Simulation summary

## a single Ir adatom on monolayer h-BN under 1.5% of biaxial tension
r2SCAN+rVV10 results
remark: functionals disagree on its spin
shortest distance to an B atom at the most stable adsorption site: 2.39 Å
adatom height at the lowest-energy site, relative to the outermost atom of the clean surface: 1.89 Å
Bader charge q in the most favorable site: -0.05 e
absolute value of the Hirshfeld-projected spin moment on the adatom, most stable site: 2.59 μB